Calculated properties

- tetragonal RhIr2 (P4/mmm, no. 123), (110) face, d_slab = 7.6 Å: DFT-HSE06 density of states within about 0.2 eV of the Fermi level 1.244 states/eV per atom
- Ga5Al3P5As3 (P1), neutral Al-on-Ga antisite (site 4 of 5), 32-atom cell, from the pure elements: DFT (LDA) (remark: doubtful: it includes the strain energy of another functional's geometry) formation energy -0.12 eV
- tetragonal WO3 (P-421m, no. 113), Ir-for-W substitution (IrW), 1 out of 8: SCAN+rVV10 net spin moment of the cell 3 μB, largest spin moment on one atom 1.213 μB
- double perovskite TiNiLa2O6, (010) face, d_slab = 5.5 Å: DFT-PBEsol surface energy 1.11 J/m²